1. KPO2F2 [Pnma]: r²SCAN highest polar longitudinal frequency 1369 cm-1
2. P-AuBr: r²SCAN and r²SCAN+rVV10 highest polar longitudinal frequency 239 cm-1
3. InTiF6 [P-1]: r²SCAN+U and HSE06 highest polar longitudinal frequency 664 cm-1
4. 3R-MoSeS: r²SCAN and r²SCAN+rVV10 highest polar longitudinal frequency 441 cm-1
5. In2F3 [C2/m]: r²SCAN highest polar longitudinal frequency 419 cm-1
6. CaGeTe2 [Pm]: r²SCAN and r²SCAN+rVV10 highest polar longitudinal frequency 208 cm-1
7. LaHo3S6 [P2_1/m]: r²SCAN highest polar longitudinal frequency 347 cm-1
8. ScAlO3 [P21/m]: r²SCAN highest polar longitudinal frequency 905 cm-1
9. Sr2Cu2CoO2S2 [I4/mmm]: r²SCAN and PBEsol+U highest polar longitudinal frequency 579 cm-1
10. NaGdTiO4 [P4/nmm]: r²SCAN and HSE06 highest polar longitudinal frequency 912 cm-1
11. CaMg2F6 [C2/m]: r²SCAN highest polar longitudinal frequency 623 cm-1
12. K2Sn2S5 [C2/c]: r²SCAN and r²SCAN+rVV10 highest polar longitudinal frequency 364 cm-1
13. Rb2Zn3O4 [C2/c]: r²SCAN highest polar longitudinal frequency 575 cm-1
14. VMoO5 [Cm]: r²SCAN+U+rVV10 and HSE06 highest polar longitudinal frequency 1069 cm-1
15. CsLiCl2 [C2/c]: r²SCAN and r²SCAN+rVV10 highest polar longitudinal frequency 437 cm-1
16. RbTbSe2 [R-3m]: r²SCAN and r²SCAN+rVV10 highest polar longitudinal frequency 202 cm-1